A (001) film of TiSi2 (about 7 Å thick, with Al for the outermost Si) was studied in PBE+rVV10L, where its DOS within ~0.2 eV of EF equals 0.825 states/eV per atom.
Within SCC-DFTB (tight binding), the (0001) surface plane of hcp silver (space group #194) (9.4 Å thick film) is found to have a DOS within ~0.2 eV of EF of 0.357 states/eV per atom.
Within PBE, the (10-10) surface of TiNbC2 (space group R-3m) (3.6 Å film) is found to have a DOS within ~0.2 eV of EF of 0.378 states/eV per atom.
The (11-20) surface of LaGa2 (space group P6/mmm) (10.7 Å film) was studied in PBEsol, where its DOS within ~0.2 eV of EF equals 0.877 states/eV per atom.
Within PBEsol, the (100) surface of PdNiGe2 (space group Pmn21) (3.5 Å film) is found to have a DOS within ~0.2 eV of EF of 0.594 states/eV per atom.
The (010) surface plane of GeMoSi5W2 (space group #8) (9.1 Å thick film) was studied in r2SCAN, where its DOS within ~0.2 eV of EF equals 0.471 states/eV per atom.
ordered NiGe0.5Si0.5 (space group #25) was studied in PBEsol, where its DOS within ~0.2 eV of EF equals 0.308 states/eV per atom and its mean Fermi velocity ⟨vF⟩ equals 5.837 10⁵ m/s.
The (10-10) surface plane of HfMoP (space group #189) (12.0 Å thick film) was studied in PBE (remark: doubtful: the k-mesh, or the interpolation on it, may be too coarse), where its DOS within ~0.2 eV of EF equals 0.563 states/eV per atom.
Within r2SCAN+SOC, the (100) surface plane of HfNbO4 (space group #59) (5.4 Å thick film) is found to have a DOS within ~0.2 eV of EF of 0.277 states/eV per atom.
Within r2SCAN, the (101) surface plane of KNi2Se2 (space group #139) (11.1 Å thick film) is found to have a DOS within ~0.2 eV of EF of 1.048 states/eV per atom.
The (110) surface plane of CuY (space group #221) (14.5 Å thick film) was studied in PBE, where its DOS within ~0.2 eV of EF equals 0.765 states/eV per atom.
Within PBEsol, the (100) surface plane of Al3Cu3Ru4 (space group #12) (21.8 Å thick film) is found to have a DOS within ~0.2 eV of EF of 0.779 states/eV per atom.
Within PBEsol, NbV (space group #65) is found to have a DOS within ~0.2 eV of EF of 1.584 states/eV per atom and a mean Fermi velocity ⟨vF⟩ of 4.023 10⁵ m/s.
Within r2SCAN+SOC, the (100) surface plane of GeTeTh (space group #139) (8.3 Å thick film) (remark: doubtful) is found to have a DOS within ~0.2 eV of EF of 0.221 states/eV per atom.
A (110)-cut slab of Au3CuIn2 (≈8 Å thick, In → Ga substitution at the outermost In sites) was studied in PBEsol, where its DOS within ~0.2 eV of EF equals 0.362 states/eV per atom.
Within SCAN, the (10-10) surface plane of HfN3Ti2 (space group #164) (7.9 Å thick film) (remark: doubtful: the average over energy may be far from the value at the Fermi level itself, and can even change the other way) is found to have a DOS within ~0.2 eV of EF of 0.404 states/eV per atom.
The (100) surface of WMo (space group Cmmm) (9.4 Å film) was studied in PBEsol (remark: doubtful), where its DOS within ~0.2 eV of EF equals 1.005 states/eV per atom.
Within LDA, the (10-10) surface plane of NiAs-type nickel(II) telluride (10.3 Å thick film) is found to have a DOS within ~0.2 eV of EF of 0.610 states/eV per atom.
The (111) surface plane of L12 Fe3Pt (space group #221) (6.4 Å thick film) was studied in PBEsol, where its DOS within ~0.2 eV of EF equals 1.303 states/eV per atom, its spin polarization near the Fermi level equals -66.83 % and its max. atomic spin moment ms equals 2.783 Bohr magnetons.
The (11-20) surface plane of CdGe2Li2Si (space group #160) (6.5 Å thick film) was studied in PBE, where its DOS within ~0.2 eV of EF equals 0.385 states/eV per atom.
Within rSCAN, Li2Si3Zn (space group #156) is found to have a DOS within ~0.2 eV of EF of 0.178 states/eV per atom.
The (010) surface plane of GeNbSi3W (space group #38) (9.2 Å thick film) was studied in optB88-vdW, where its DOS within ~0.2 eV of EF equals 0.567 states/eV per atom.
The (001) surface of Ru (space group Fm-3m) (13.2 Å film) was studied in PBEsol, where its DOS within ~0.2 eV of EF equals 1.332 states/eV per atom.
Within r2SCAN, the (10-10) surface plane of α-hafnium (11.0 Å thick film) is found to have a DOS within ~0.2 eV of EF of 1.231 states/eV per atom.
The (111) surface plane of auricupride (AuCu3) (8.6 Å thick film) was studied in r2SCAN (remark: doubtful), where its DOS within ~0.2 eV of EF equals 0.179 states/eV per atom.
A two-dimensional crystal of LuNbSe6 (space group #6) (N = 2 layers) was studied in vdW-DF-C09 (remark: doubtful), where its DOS within ~0.2 eV of EF equals 0.242 states/eV per atom.
The (001) surface plane of β-zirconium monosilicide (space group #63) (9.4 Å thick film) was studied in LDA, where its DOS within ~0.2 eV of EF equals 0.334 states/eV per atom.
The (100) surface plane of orthorhombic osmium diboride (space group #59) (5.7 Å thick film) was studied in PBE, where its DOS within ~0.2 eV of EF equals 0.337 states/eV per atom.
MoRuSi (space group #216) was studied in r2SCAN+rVV10, where its DOS within ~0.2 eV of EF equals 0.152 states/eV per atom and its mean Fermi velocity ⟨vF⟩ equals 3.387 10⁵ m/s.
The (001) surface plane of B20 nickel monosilicide (8.9 Å thick film) was studied in r2SCAN, where its DOS within ~0.2 eV of EF equals 0.287 states/eV per atom.
The (100) surface plane of ordered TiGe0.5Si1.5 (space group #5) (4.2 Å thick film) was studied in RPBE, where its DOS within ~0.2 eV of EF equals 0.589 states/eV per atom.
Within PBEsol, the (110) surface plane of CaLi2Si (space group #123) (10.0 Å thick film) (remark: doubtful) is found to have a DOS within ~0.2 eV of EF of 0.862 states/eV per atom.